| compound | system | functional | remark | result |
|---|---|---|---|---|
| amorphous InGaZnO4 (cooled at 270 K/ps) | O atom (neighbours Zn at 2.00 Å (which has 4 O), Ga at 2.00 Å (5 O), In at 2.12 Å (6 O), Zn at 2.22 Å (4 O)), defect-free, quenched sample 4, rearranged to a lower form, 1 eV broadening, energy scale calibrated to ZnO's measured peak | r²SCAN with half a core hole | not checked against measurements; a learned potential made the glass | O K-edge absorption cross section at the 1st of 2 peaks 1.02 Mb; O K-edge XANES peak height (absolute cross section, 2nd of 2 peaks) 1.16 Mb |
| amorphous In-Ga-Zn oxide (In:Ga:Zn = 1:3:6) | O atom (neighbours Zn at 1.97 Å (which has 4 O), Zn at 2.08 Å (4 O), In at 2.11 Å (5 O)), defect-free, quenched sample 3, 1 eV broadening, energy scale calibrated to ZnO's measured peak | LAK with a full core hole on r²SCAN geometries | not checked against measurements; a learned potential made the glass | O K-edge absorption cross section at the 1st of 4 peaks 1.06 Mb; O K-edge XANES peak height (absolute cross section, 2nd of 4 peaks) 0.58 Mb; σ_peak (O K-edge XAS, peak 3 of 4) 0.52 Mb; absolute height of the 4th of 4 oxygen K-edge XAS peaks 0.53 Mb |
| amorphous In-Ga-Zn oxide (In:Ga:Zn = 4:2:3) | O atom (neighbours Zn at 2.02 Å (which has 5 O), Zn at 2.04 Å (4 O), In at 2.17 Å (6 O), In at 2.21 Å (5 O)), defect-free, quenched sample 3, 1 eV broadening, energy scale calibrated to ZnO's measured peak | r²SCAN with a full core hole | not checked against measurements; a learned potential made the glass | O K-edge absorption cross section at the 1st of 4 peaks 1.25 Mb; O K-edge XANES peak height (absolute cross section, 2nd of 4 peaks) 0.72 Mb; σ_peak (O K-edge XAS, peak 3 of 4) 0.60 Mb; absolute height of the 4th of 4 oxygen K-edge XAS peaks 0.59 Mb |
| amorphous In2O3 | O atom (neighbours In at 2.06 Å (which has 6 O), In at 2.07 Å (5 O), In at 2.23 Å (6 O)), defect-free, quenched sample 4, 1 eV broadening, energy scale calibrated to ZnO's measured peak | LAK with a full core hole on r²SCAN geometries | not checked against measurements; a learned potential made the glass | O K-edge absorption cross section at the 1st of 2 peaks 0.98 Mb; O K-edge XANES peak height (absolute cross section, 2nd of 2 peaks) 0.69 Mb |